Computed values

calcium metal, thin (0001)-oriented layer, about 13 Å thick, with Sr for the outermost Ca | HSE06 | electronic density of states near the Fermi level (within about 0.2 eV): 0.904 states/eV per atom
orthorhombic Sr<sub>4</sub>Cu<sub>3</sub>Ga (Pmm2), neutral strontium-site vacancy (V<sub>Sr</sub>) (next to 7 Cu and 6 Sr), 32-atom cell | vdW-DF2 | electronic density of states near the Fermi level (within about 0.4 eV): 0.650 states/eV per atom
rhombohedral CaIn<sub>2</sub>PbBr<sub>6</sub> (R3), neutral antisite bromine on the indium sublattice (Br<sub>In</sub>) (site 2 of 2), 30-atom cell, from the pure elements | PBEsol | defect formation energy: 1.4 eV
monoclinic Zr<sub>4</sub>InN (P2/m) | r2SCAN (remark: doubtful: the average over energy may be far from the value at the Fermi level itself, and can even change the other way) | electronic density of states near the Fermi level (within about 0.4 eV): 0.669 states/eV per atom
orthorhombic Ir<sub>3</sub>Rh<sub>3</sub>Pt<sub>2</sub>Al<sub>8</sub> (Fmm2) | AM05 | calculated electronic band gap: 0.0 eV
tetragonal CaRhN (P4/mmm) | r2SCAN | mean atomic volume: 16 Å³ per atom
Zr2Ge (P31m), neutral Ge vacancy (site 2 of 2), 27-atom cell | optB88-vdW | electronic density of states near the Fermi level (within about 0.4 eV): 0.854 states/eV per atom
Hf3Zr2C3N2 (P1), neutral Hf vacancy (site 3 of 3), 30-atom cell, from the pure elements | r2SCAN+SOC (remark: doubtful: it includes the strain energy of another functional's geometry) | defect formation energy: 8.0 eV